DFT results

According to r2SCAN+rVV10, the reaction Ta(NtBu)(NMe2)3 → Ta(NtBu)(NMe2)2* + NMe2* (Ta(NtBu)(NMe2)3 = (tert-butylimido)tris(dimethylamido)tantalum) on Mo(110) (clean surface) (slab cell with a surface area of 1.12 nm²) (remark: not checked against measurements) has an E(adsorbed products) − E(separated reactants) of -4.50 eV.
According to r2SCAN+rVV10//rev-vdW-DF2, the reaction Zn(Me-amd)* → Zn* + Me-amd* on Ru(0001) (Me-amd: N,N'-dimethylacetamidinate) (remark: this method puts whole depositions too far uphill) has an energy of reaction with all species adsorbed separately of -0.37 eV.